Sc2C in P-3m1, transition: Néel by r²SCAN linear response, Monte Carlo => T_N (linear response) 128 K